DFT results

- Ge2SSe3 in P-1: LDA (VWN) density of states N(E) averaged over approximately EF ± 0.4 eV 0.432 states/eV per atom
- trirutile O6Ta2Zn, chromium at the zinc position (CrZn), 1 out of 4: r²SCAN lattice constant a 4.733 Å, cell parameter along the c axis 9.185 Å, average distance from the dopant site to its 6 nearest neighbors 2.056 Å, relative change in volume per atom -0.325 %
- Au4Si3Sr2Zn in P-4m2, neutral strontium monovacancy (VSr), 30-atom supercell: N12 density of states N(E) averaged over approximately EF ± 0.4 eV 0.392 states/eV per atom
- HfP2Sc2 (100) surface in P4/mbm, d_slab = 13.8 Å: GGA-PBEsol surface energy σ 2.08 J/m²
- La2Cl5At in Pm, neutral Cl-on-At antisite, 32-atom cell: HSE (remark: doubtful: this method may have relaxed the cell to another structure than the given one) computed largest Eg near the Fermi energy 3.849 eV, computed energy gap between occupied and unoccupied states 3.849 eV
- BaCu4Pb3Te8 in I4mm: OFR2 (remark: doubtful: it includes the strain energy of another functional's geometry) alloy formation enthalpy from the P4/nmm parent compounds BaCuTe2 and PbCuTe2 -4.718 meV atom⁻¹
- CuGa3La2Zn4 in P-4m2, neutral gallium monovacancy (VGa) (5-fold site), 30-atom supercell: r²SCAN density of states N(E) averaged over approximately EF ± 0.4 eV 0.471 states/eV per atom
- SSe3SnZn2 in Cm: SOGGA11 me* 0.24 m_e
- Lu4In2C3At6 in C2/m: PET-MAD-S 1.6 (machine-learned potential) (remark: doubtful: it includes the strain energy of another functional's geometry) alloy formation enthalpy from the P-3m1 parent compounds Lu2CAt2 and In2CAt2 -18.53 meV atom⁻¹
- InGa2P2Sb in Imm2, (010) surface, 8.2 Å film: SevenNet-0 (machine-learned potential) surface energy σ 0.46 J/m²
- AuAsTe in C2/m, (100) surface, 11.8 Å film: DFT-LDA (remark: doubtful: it includes the strain energy of another functional's geometry) surface energy σ 0.52 J/m²
- Fe2CoB2 in P4/mbm, (101) surface, 5.0 Å film: HSE net spin moment 1.43 μB/atom